Calculated properties

Task: estimate the LDA result for a sheet of MoSe2 (two layers, parallel, Se over Se).
Answer: ionisation energy 5.55 eV